crystal	case	theory	remark	result
Ge-doped AlAs (F-43m, 6.25% of As sites substituted, 1.4×10²¹ cm⁻³)	periodically doped with neutral impurities, r2SCAN cell parameters from before doping, excluding SOC	r²SCAN	not checked against measurements	M_rms·V_cell for dopant scattering of holes (q = 0.78 Å⁻¹, states 0.18 eV from E_v) 140 eV Å³
cadmium-doped GaAlAs2 (P-4m2) with [Cd_Ga] = 1.4×10²¹ cm⁻³ (12.5% of that sublattice)	ordered alloy supercell, periodic charge-neutral doping, pristine r2SCAN lattice constants, SOC not included	LAK on r2SCAN geometries	not checked against measurements	M_rms·V_cell for dopant scattering of holes (q = 0.78 Å⁻¹, states 0.23 eV from E_v) 100 eV Å³
BP (F-43m) with Be on 3.12% of the B sites (1.3×10²¹ cm⁻³)	periodic array of neutral dopants, at the undoped r2SCAN lattice, no spin-orbit coupling	LAK on r2SCAN geometries	not checked against measurements	M_rms·V_cell for dopant scattering of holes (q = 0.69 Å⁻¹, states 0.43 eV from E_v) 64 eV Å³
Si3Ge (space group P-4m2) in which Ga replaces 0.521% of the Si atoms (1.9×10²⁰ cm⁻³)	chemically ordered alloy, supercell of neutral dopants, mm2 dopant site with 2 Si and 2 Ge nearest neighbors, lattice constants from undoped r2SCAN, SOC not included	r²SCAN	not checked against measurements; another form is close in energy, and other methods may prefer it	M_rms·V_cell for dopant scattering of holes (q = 0.40 Å⁻¹, states 0.08 eV from E_v) 230 eV Å³
Ge (Fd-3m) with Mg on 3.12% of the Ge sites (1.4×10²¹ cm⁻³)	periodic array of neutral dopants, at the undoped r2SCAN lattice, no spin-orbit coupling, conduction band edge taken at L	r²SCAN	not checked against measurements	M_rms·V_cell for dopant scattering of holes (q = 0.78 Å⁻¹, states 0.40 eV from E_v) 180 eV Å³
GaAlAs2 (space group P-4m2) in which Be replaces 6.25% of the Al atoms (6.8×10²⁰ cm⁻³)	ordered alloy supercell, periodic charge-neutral doping, pristine r2SCAN lattice constants, SOC not included	r²SCAN	not checked against measurements	M_rms·V_cell for dopant scattering of holes (q = 0.55 Å⁻¹, states 0.21 eV from E_v) 9 eV Å³
magnesium-doped GaAlAs2 (P-4m2) with [Mg_Ga] = 1.4×10²¹ cm⁻³ (12.5% of that sublattice)	ordered alloy supercell, periodic charge-neutral doping, pristine r2SCAN lattice constants, SOC not included	LAK on r2SCAN geometries	not checked against measurements	M_rms·V_cell for dopant scattering of holes (q = 0.78 Å⁻¹, states 0.23 eV from E_v) 53 eV Å³
GaAlAs2 (space group P-4m2) in which Cd replaces 6.25% of the Ga atoms (6.8×10²⁰ cm⁻³)	ordered alloy supercell, periodic charge-neutral doping, pristine r2SCAN lattice constants, SOC not included	TASK on r2SCAN geometries	not checked against measurements	M_rms·V_cell for dopant scattering of holes (q = 0.55 Å⁻¹, states 0.21 eV from E_v) 19 eV Å³
As-doped ZnSe (F-43m, 6.25% of Se sites substituted, 1.4×10²¹ cm⁻³)	periodically doped with neutral impurities, r2SCAN cell parameters from before doping, excluding SOC	r²SCAN	not checked against measurements	M_rms·V_cell for dopant scattering of holes (q = 0.78 Å⁻¹, states 0.21 eV from E_v) 140 eV Å³
carbon-doped GaAlAs2 (P-4m2) with [C_As] = 1.4×10²¹ cm⁻³ (6.25% of that sublattice)	ordered alloy supercell, periodic charge-neutral doping, pristine r2SCAN lattice constants, SOC not included	r²SCAN	not checked against measurements	M_rms·V_cell for dopant scattering of holes (q = 0.78 Å⁻¹, states 0.23 eV from E_v) 55 eV Å³
Li-substituted CdTe (F-43m, 3.12% Li occupancy on the Cd site, 4.5×10²⁰ cm⁻³)	neutral dopants in a periodic supercell, lattice constants fixed at the undoped r2SCAN+rVV10 values, without SOC	r²SCAN	not checked against measurements	M_rms·V_cell for dopant scattering of holes (q = 0.48 Å⁻¹, states 0.18 eV from E_v) 20 eV Å³
InAlP2 (P-4m2) with Si replacing 1.56% of the P atoms, i.e. 3.4×10²⁰ Si atoms per cm³	ordered alloy supercell, periodic charge-neutral doping, pristine r2SCAN lattice constants, SOC not included	r²SCAN	not checked against measurements	M_rms·V_cell for dopant scattering of holes (q = 0.48 Å⁻¹, states 0.17 eV from E_v) 200 eV Å³
Zn-doped AlAs (F-43m, 6.25% of Al sites substituted, 1.4×10²¹ cm⁻³)	periodically doped with neutral impurities, r2SCAN cell parameters from before doping, excluding SOC	TASK on r2SCAN geometries	not checked against measurements	M_rms·V_cell for dopant scattering of holes (q = 0.78 Å⁻¹, states 0.18 eV from E_v) 89 eV Å³